Simulation summary

HSE06+D3 predicts that orthorhombic Sr<sub>2</sub>Bi<sub>2</sub>S<sub>5</sub> (Pnma) has a heat of formation of -1.34 eV per atom. r2SCAN gives tetragonal MnRuSn<sub>4</sub> (I422) (remark: the magnetic order is undecided) a maximum local moment m<sub>max</sub> of 3.55 Bohr magnetons, a saturation magnetic polarisation J<sub>s</sub> of 0.00 T, an abs(P(E<sub>F</sub>)) of 0.00 % and an energy advantage of parallel spin alignment over the best alternative arrangement of -1 meV per magnetic atom.